Task: estimate the the study of adsorption in HSE06+D4 (starting from r2SCAN's structures) result for the (101) surface of MgPa2O6 in Immm.
Answer: ΔE_ads(CO) at the HSE06-D4 level -0.48 eV

Q: What does r²SCAN give for the (101̄0) face of Fe₂Mn₃Ge₃ in P6₃/mcm?
A: The surface energy per unit area is 1.31 J/m^2.

Task: estimate the r²SCAN result for Ta6Nb5Rh in Immm.
Answer: average volume per atom 17.5 Å^3/atom

Q: What does r²SCAN give for the (201̄) face of Mg₃NaKO₄ in Cm (remark: may be polar)?
A: The surface energy per unit area is 0.83 J/m^2.